## Sc2PO (#166)
MACE-MPA-0 (machine-learned potential) results
remark: without LO-TO splitting
highest phonon wavenumber at q = 0 (without LO–TO splitting): 325 1/cm